* amorphous InGaZnO4, In atom (bonded to 6 O; 2.96 Å from the defect) at an O vacancy holding two H (charge +2; as one H on metal and a hydroxyl; the missing O was bonded to 2 In, 1 Ga and 1 Zn; nearest metals In at 2.0 Å, Zn at 2.1 Å, Ga at 2.3 Å, In at 2.8 Å and Zn at 3.2 Å): DFT-r2SCAN (remark: such values missed their lab check, which had only other elements; a learned potential made the glass) quadrupole coupling C_Q of ¹¹⁵In -143 MHz, field-gradient asymmetry η 0.77
* gaseous GaMe2F, name: fluorodimethylgallium: B2GP-PLYP-D3(BJ)//ωB97X-D3(BJ) vertical ionization energy 10.31 eV
* interstitial C at the asymmetric 48.9° grain boundary (1 -4 0)/(-10 -2 7) (Σ51) in bcc Mo, site ranked 37 of 123 from the most stable by a learned potential, 0.81 solute atoms per nm²: PBEsol + Landauer transport (remark: the same calculation in r2SCAN missed its lab check on pure metals' clean boundaries; the solute changed the boundary's structure) specific resistance added to the clean boundary's -0.051 fΩ m², specific resistance 0.931 fΩ m², mean electron reflection probability (incident from the (1 -4 0) grain) 55.0 %, mean electron reflection probability (incident from the (-10 -2 7) grain) 52.7 %, Landauer conductance per area 0.5783 ×10¹⁵ S/m²
* gas-phase dissociation SiMe3⁻ → SiMe2⁻ + CH3: ωB97M-V//ωB97X-D3(BJ) (remark: not checked against measurements) dissociation energy at 0 K 3.18 eV
* amorphous InGaZnO₄ capped with amorphous Al₂O₃, O atom (bonded to 2 Al at 1.76 to 1.84 Å and 1 Zn at 2.03 Å; 0.3 Å into the amorphous Al2O3 from the interface) in a stack: HSE06 ΔSCF (remark: atoms' shifts narrowly missed their lab check; one small model of the interface; the band offset between the layers probably has the wrong sign) core-level O 1s binding-energy shift (relative to the mean line inside the amorphous InGaZnO4) 0.19 eV
* bare TiSi₂ (C54) (001), reaction RuCp2 → C10H9Ru* + H* (by C-H scission, with further changes of bonds; RuCp2 = bis(cyclopentadienyl)ruthenium), 1.57 nm² cell: RPBE//r2SCAN+rVV10 (remark: r2SCAN+rVV10 missed its lab check on barriers; a higher saddle may lie on the way; other bonds change too; the slab has a lower form) transition-state energy (relative to the separated reactants) -0.04 eV
* bare Cu(111) surface, reaction AlMe2(OiPr) → AlMe2* + OiPr* (AlMe2(OiPr) = isopropoxodimethylaluminium), 0.88 nm² cell: r2SCAN+rVV10 Al-O distance at the transition state (a bond that the reaction breaks) 2.74 Å, lower bound on the transition state's imaginary frequency 92 cm-1
* H-occupied O vacancy in amorphous In-Zn oxide with In:Zn = 5:1, mean over sites, Fermi level at the conduction band minimum, against ½O2 and ½H2: HSE06 (relaxed in HSE06) (remark: a learned potential made the glass; not checked against measurements) formation energy (charge +1) 2.47 eV
* cyclo[CCCH₂CH₂CCH(O)CH₂CH₂]* + O* → cyclo[CCCH₂CH₂CH(O)CCHCH₂]* + OH* on Ir(211): harmonic transition-state theory on rev-vdW-DF2 (remark: this method missed its lab check on barriers) log10 of the forward rate constant in s⁻¹ (200 °C, per site at unit coverages) -3.5, log10 of the forward rate constant in s⁻¹ (300 °C, per site at unit coverages) -0.6, log10 of the forward rate constant in s⁻¹ (400 °C, per site at unit coverages) 1.4, log10 of the backward rate constant in s⁻¹ (300 °C, per site at unit coverages) -3.5
* wurtzite GaN containing 8.33 at.% gadolinium relative to total cations, (0001) film at +2% biaxial strain, one quasi-random Ga44Gd4N48 cell, uniform polarization reversal through the layered hexagonal structure: DFT (LDA) spontaneous polarization (half the charge switched along c) 121.1 μC/cm²
* hcp Ru (101̄1)[12̄10] symmetric tilt grain boundary containing Cu, one solute atom per 0.66 nm²: DFT-r2SCAN (remark: not checked against measurements) free-surface segregation energy from a substitutional site in bulk Ru (negative if bound) (solute at its most stable site on either fracture surface) -1.12 eV
* SiI₃OC(CH₃)(CHC(CH₃)(O))* → SiI₂OC(CH₃)(CHC(CH₃)(O))* + I* on the Si-terminated (011) surface of MnP-type RhSi (b < a < c): harmonic transition-state theory on optB88-vdW//rev-vdW-DF2 (remark: the same calculation in rev-vdW-DF2 missed its lab check on barriers) log10 of the backward rate constant in s⁻¹ (300 °C, per site at unit coverages) -3.1, log10 of the reaction probability per collision from the gas (300 °C) 0.0
* the gas-phase dissociation AlCl2(NEtMe)⁺ → AlCl(NEtMe) + Cl⁺: ωB97M-V//ωB97X-D3(BJ) (remark: not checked against measurements) dissociation energy at 0 K 9.92 eV
* gas-phase GeCl₂(NH₂)₂ fragmentation yielding GeCl₂(NH₂) and NH₂: CCSD(T)//ωB97X-D3(BJ) (remark: not checked against measurements) bond dissociation energy at 0 K 3.72 eV
* CCHCHCO adsorbed on the Rh(111) surface precovered with 6.0 × 10^14 O atoms/cm², 1.01 nm² cell: r2SCAN+rVV10//rev-vdW-DF2 (remark: the same calculation in rev-vdW-DF2 missed its lab check on clean surfaces; the layer rearranges into a higher form than its reference, and a lower one may exist; the slab's lower magnetic state isn't used) formation energy (against CH4(g), H2O(g) and H2(g)) 5.66 eV, change in adsorption energy from the clean surface (positive if weaker) 1.09 eV
* (101) face of low-cristobalite SiO₂ carrying 4.9 Cl atoms per nm², recoil ejection of Cl from the surface, kick along the outward normal to the Cl atom, which has 1 Cl-Si bond to the surface and is outermost, 1.63 nm² cell at 0 K: r2SCAN molecular dynamics (remark: not checked against measurements) outward kinetic energy left to the Cl once it has escaped (estimated after a recoil of 5.918 eV) 0.07 eV, outward kinetic energy left to the Cl once it has escaped (estimated after a recoil of 6.243 eV) 0.43 eV, outward kinetic energy left to the Cl once it has escaped (estimated after a recoil of 7.322 eV) 1.52 eV
* Si, complex formed by a Si interstitial and an In substitutional, charge 0, spin 1/2, about Cs symmetry, nucleus: Si with 3 Si at 2.34 to 2.35 Å and 1 In at 2.59 Å, 2.94 Å from the atom with the most spin: DD-PBE0 on HSE06 geometries (remark: probably depends on the cell's size; the isotropic part lacks core polarization) isotropic ²⁹Si hyperfine coupling a -28.2 MHz, axial ²⁹Si hyperfine coupling b (A∥ = a + 2b) -2.81 MHz
* Al (#225), O-S pair, with O interstitial and S substituting off-center for Al,, 108-site supercell, 3.01 Å apart, sharing 2 host neighbours, O beside 4 Al, S beside 5 Al: DFT-r2SCAN change in the relaxation volume on pairing 0.0 Å³, largest displacement of a host atom 0.23 Å, Bader charge of O -1.84 e, shortest O-Al distance 1.86 Å, Bader charge of S -1.79 e, shortest S-Al distance 2.32 Å
* the gas-phase dissociative electron attachment e⁻ + NEt3 → CH3CH2N(CH2CH2)CH2CH3⁻ + H, parent molecule: triethylamine: B2GP-PLYP-D3(BJ)//ωB97X-D3(BJ) (remark: not checked against measurements) thermochemical threshold energy at 0 K 3.97 eV
* elementary step *Cp → *cyclo[CCHCHCHCH] + *H on the Al/Ir termination of IrAl(110): harmonic transition-state theory on r2SCAN+rVV10//rev-vdW-DF2 (remark: the same calculation in rev-vdW-DF2 missed its lab check on barriers) log10 of the forward rate constant in s⁻¹ (200 °C) 4.8, log10 of the forward rate constant in s⁻¹ (300 °C) 6.3, log10 of the forward rate constant in s⁻¹ (400 °C) 7.4, log10 of the backward rate constant in s⁻¹ (300 °C, per site at unit coverages) 7.9
* hydroxylated wz-ZnO(0001) (5.6 μ-OH nm⁻²), surface O atom (bonded to Zn, and to Si of the adsorbate; accepting an H bond from O; 0.7 Å above the adsorbate-free surface's top heavy atom) beside reacted SiMe3Cl (split into C3H9Si (on O) and Cl (on Zn)), coverage 0.92 per nm²: r2SCAN+rVV10 (remark: the slab has an unscreened polarization field; other products may be lower) bond length O-Zn 1.92 Å, bond length O-Si (to the adsorbate) 1.62 Å, hydrogen-bond length from H to its acceptor (accepted from O) 1.57 Å
* amorphous oxide with a metal composition of In:Ga:Zn = 2:1:3, Zn atom (bonded to 4 O at 1.92 to 2.04 Å), defect-free, quenched sample 2: DFT-r2SCAN (remark: such values missed their lab check; a learned potential made the glass) quadrupole coupling C_Q of ⁶⁷Zn 15.8 MHz, field-gradient asymmetry η 0.81
* pristine Ta(110), Cl atom (bonded to 3 Ta of the surface) of reacted HCl (split into Cl (on Ta) and H (on Ta)), coverage 0.81 per nm²: RPBE ΔSCF on r2SCAN+rVV10 geometries (remark: not checked against measurements; other products may be lower) core-level Cl 2p3/2 binding-energy shift (relative to Cl bonded to H in gaseous HCl, after adding the adsorbate-free surface's work function) -2.93 eV
* hydrogen interstitial (H_i) in amorphous In-Zn oxide with In:Zn = 2:1, 168-atom sample no. 4: DD-PBE0 + transition-state theory with r2SCAN prefactors (remark: a learned potential made the glass; the activation energy is too high, to judge by measurements) log10 of the defect's diffusivity in cm²/s (charge +1, at 100 °C) -19.7, log10 of the defect's diffusivity in cm²/s (charge +1, at 200 °C) -15.8, log10 of the defect's diffusivity in cm²/s (charge +1, at 300 °C) -13.3, log10 of the defect's diffusivity in cm²/s (charge +1, at 400 °C) -11.6